HSE run on theta-alumina, F on the O site adjacent to Mg on the Al site, charge -1, spin 1/2, on the O site with 3 Al at a mean 1.83 Å and the Al site with 6 O at a mean 1.93 Å, about C1 symmetry, nucleus: Al with 3 O at 1.77 to 1.80 Å and 1 F at 1.89 Å, with the most spin (remark: this charge is never the stable one; the isotropic part lacks core polarization) finished: principal ²⁷Al hyperfine value (smallest in size) = 582 MHz, principal ²⁷Al hyperfine value (middle in size) = 583 MHz, principal ²⁷Al hyperfine value (largest in size) = 662 MHz
HSE run on wurtzite aluminum nitride, C on the N site adjacent to S on the N site, charge +1, spin 1/2, about Cs symmetry, nucleus: Al with 3 N at 1.87 to 1.89 Å and 1 C at 2.03 Å, 2.03 Å from the atom with the most spin (remark: the isotropic part lacks core polarization) finished: principal ²⁷Al hyperfine value (smallest in size) = 30.2 MHz, principal ²⁷Al hyperfine value (middle in size) = 30.9 MHz, principal ²⁷Al hyperfine value (largest in size) = 76.9 MHz